At the rev-vdW-DF2//r²SCAN+rVV10 level, SiH3(NEt2) adsorbed on amorphous SiO2 with 4.1 OH per nm² (coverage 0.69 per nm², intact) (remark: the same calculation in r2SCAN+rVV10 missed its lab check; one small patch, and a learned potential made the glass; the surface is metastable, as it has a lower form) shows an adsorbate binding energy Eb (more negative = stronger binding) of -0.90 eV.